Compound	Space group	Case	Method	Remark	Result
Cu$_{2}$AgAu$_{3}$	P4/mmm	-	DFT (r2SCAN)	-	copper 3d density of states at the Fermi energy per eV per copper atom 0.094; silver 4d density of states at the Fermi energy per eV per silver atom 0.038; gold 5d density of states at the Fermi energy per eV per gold atom 0.087
Sr$_{3}$TiMo$_{2}$O$_{9}$	C2	-	DFT (r2SCAN)	-	⟨μ$_{spin}$(Mo)⟩ including induced moments 1.49 Bohr magnetons
La$_{2}$Au$_{3}$Al$_{4}$Ge	P-4m2	-	DFT (r2SCAN)	-	average Bader volume per La atom 22.4 Å3; average Bader volume per Au atom 33.2 Å3; average Bader volume per Al atom 9.2 Å3; average Bader volume per Ge atom 25.6 Å3
SrLa$_{3}$Pt$_{8}$	R3m	-	DFT (r2SCAN)	-	colour parameter L* 78; color coordinate a* 5; CIELAB b* 3; chroma C* 6
Pd$_{3}$Ag$_{4}$Au$_{2}$	C2/m	-	DFT (r2SCAN)	-	formation energy per atom -0.10 eV per atom
Rb$_{5}$LaO$_{4}$	Pmmn	-	r²SCAN+rVV10	-	atomic volume 25.8 A^3/atom
Mn$_{2}$RhS$_{4}$	Imma	-	DFT (r2SCAN)	-	(ρλ)_max (worst transport axis) 119 ×10⁻¹⁶ Ω m²
Ti$_{2}$RuAl	P4/mmm	-	DFT (r2SCAN)	-	free-carrier plasma frequency 3.05 eV; rms Fermi velocity ⟨v_F²⟩^(1/2) 2.88 ×10⁵ m/s; product of electrical resistivity ρ and carrier mean free path λ 16.5 ×10⁻¹⁶ Ω m²; minimum plasma energy ħω_p 2.37 eV; largest principal plasma frequency 3.34 eV; resistivity scaling figure of merit ρλ for the best axis 13.3 ×10⁻¹⁶ Ω m²
Hf$_{3}$FeIr$_{2}$	Cmmm	-	DFT (r2SCAN)	-	magnetization 0.17 T; spin polarisation P(E$_{F}$) 22 %
YMgRh$_{4}$In$_{2}$	P4/mmm	-	DFT (r2SCAN)	-	free-carrier plasma frequency 3.73 eV; rms Fermi velocity ⟨v_F²⟩^(1/2) 6.26 ×10⁵ m/s; product of electrical resistivity ρ and carrier mean free path λ 25.3 ×10⁻¹⁶ Ω m²; minimum plasma energy ħω_p 3.69 eV; largest principal plasma frequency 3.80 eV; resistivity scaling figure of merit ρλ for the best axis 25.2 ×10⁻¹⁶ Ω m²
CaRh$_{2}$In	P4/mmm	-	DFT (r2SCAN)	-	(ρλ)_max (worst transport axis) 15.0 ×10⁻¹⁶ Ω m²
Fr$_{3}$PaTe$_{8}$	I-42m	-	r²SCAN+rVV10	-	V$_{zz}$(Pa) -14.7 ×10²¹ V/m²; (V$_{xx}$ − V$_{yy}$)/V$_{zz}$ at the Pa site 0.00
thallium metaphosphate	P-42$_{1}$c	-	DFT (r2SCAN)	-	Tl 6s electron count per atom (filled states) 1.9; centre of gravity of the occupied Tl 6s states with respect to the top of the valence band -2.49 eV; Tl 6p electron count per atom (filled states) 0.5; centre of gravity of the occupied Tl 6p states with respect to the top of the valence band -3.54 eV; P 3p electron count per atom (filled states) 1.2; centre of gravity of the occupied P 3p states with respect to the top of the valence band -6.28 eV
Ni$_{7}$Cu	Fm-3m	-	DFT (r2SCAN)	-	nickel 3d density of states at the Fermi energy per eV per nickel atom 1.11; copper 3d density of states at the Fermi energy per eV per copper atom 0.39
Tl2Mn2NpSe4	C2/m	-	hybrid DFT (HSE06)	-	calculated VBM–CBM gap 0.00 eV
Sc3Co2IrSn3	P-62m	-	DFT (r2SCAN)	-	unsigned on-site spin magnetic moment (Co, w/ SOC) 1.39 Bohr magnetons
Li$_{2}$NiSn$_{3}$O$_{8}$	R-3m	119Sn Mössbauer effect	DFT (r2SCAN)	-	chemical isomer shift of tin relative to SnO$_{2}$ or CaSnO$_{3}$ 0.30 mm/s; quadrupole splitting (QS) at the Sn site -0.92 mm/s; V$_{zz}$(Sn) 10.8 ×10²¹ V/m²; (V$_{xx}$ − V$_{yy}$)/V$_{zz}$ at the Sn site 0.45
Na$_{3}$LiNiSeO$_{6}$	C2	-	r²SCAN+U	-	d$_{NN}$(Se–O) 1.82 Å; d$_{NN}$(Ni–O) 2.08 Å; d$_{NN}$(Li–O) 2.12 Å; d$_{NN}$(Na–O) 2.26 Å
C$_{14}$H$_{12}$F$_{12}$I$_{2}$N$_{2}$	P-1	-	hybrid DFT (HSE06)	-	calculated VBM–CBM gap 5.12 eV
Y$_{2}$IrSn	P2$_{1}$/m	-	DFT (r2SCAN)	metallic, and in good metals electrons carry most of the heat	Pugh's ratio B/G 2.24; longitudinal wave velocity 3.93 km s⁻¹; transverse elastic wave velocity v$_{t}$ 2.08 km s⁻¹; Debye-averaged speed of sound 2.32 km s⁻¹; Debye temp. 237 K; minimum phonon thermal conductivity 0.53 W/m-K
CaIrPdGa$_{2}$	P4/nmm	-	DFT (r2SCAN)	-	colour parameter L* 82; color coordinate a* 1; CIELAB b* 6; chroma C* 6
Pt$_{9}$AgIn$_{2}$	P4/mmm	-	DFT (r2SCAN)	-	In 5p electron count per atom (filled states) 2.1; occupied In 5p band center relative to the Fermi level -4.80 eV
Ba$_{2}$GeF$_{8}$	C2/m	-	DFT (r2SCAN)	-	average Bader volume per Ba atom 24.1 Å3; average Bader volume per Ge atom 5.4 Å3; average Bader volume per F atom 14.3 Å3
Ti$_{3}$Pd$_{2}$Al$_{3}$	Pmmm	-	DFT (r2SCAN)	-	formation energy per atom -0.59 eV per atom
C$_{4}$H$_{8}$ClCuOS	P2$_{1}$/c	-	r²SCAN+rVV10	-	V$_{zz}$(Cl) -6.66 ×10²¹ V/m²; (V$_{xx}$ − V$_{yy}$)/V$_{zz}$ at the Cl site 0.34; Cl quadrupolar coupling magnitude 13.2 MHz; highest NQR transition frequency for Cl 6.70 MHz
AgCuAs2O6	C2/c	-	DFT (r2SCAN)	-	E$_{hull}$ 97 meV/atom; crystal binding energy relative to isolated atoms 3.90 eV per atom; calculated density 4.98 g cm⁻³
K$_{2}$BaP$_{2}$O$_{7}$	R32	-	hybrid DFT (HSE06)	-	calculated VBM–CBM gap 6.24 eV
Li7NpO6	R3	-	DFT (r2SCAN)	-	formation energy per atom -2.37 eV per atom
TaRh2Au	Pmmn	-	DFT (r2SCAN)	-	avg. Im ε$_{inter}$ for λ from 800 to 2500 nm 42
LiBa2AgP2	P-6m2	-	r²SCAN+rVV10 shifted to the HSE06 gap	-	refractive index for 589 nm light polarised normal to the c axis 3.94; refractive index at 589 nm for light polarized along c 3.58
VRh$_{2}$Zn	Fm-3m	-	DFT (r2SCAN)	-	mean atoms-in-molecules (AIM) charge on V 1.26 e; mean atoms-in-molecules (AIM) charge on Rh -0.80 e; mean atoms-in-molecules (AIM) charge on Zn 0.34 e
Ca$_{2}$LaIr$_{9}$	R-3m	-	DFT (r2SCAN)	-	nearest-neighbour Ir–Ir distance 2.62 Å; d$_{NN}$(La–Ir) 3.08 Å; d$_{NN}$(Ca–Ir) 3.09 Å